r2SCAN+rVV10 predicts that a hexagonal WC(11-20)/rhombohedral CdCl2(0001) stack has a shortest interatomic distance across the interface of 2.57 Å and an interface dipole barrier of 0.379 eV. r2SCAN+rVV10 gives C2/m CoGe(100) on F-43m SiC(110) a shortest interatomic distance across the interface of 2.06 Å and an interface dipole barrier of -0.336 eV. r2SCAN+rVV10 predicts that a tetragonal TiH2(101)/rhombohedral Ba2PCl(0001) stack has a shortest interatomic distance across the interface of 2.49 Å and an interface dipole barrier of 0.372 eV. r2SCAN+rVV10 gives Im-3m Ta(110) on I-42d CdGeAs2(110) a shortest interatomic distance across the interface of 2.52 Å and an interface dipole barrier of 0.482 eV.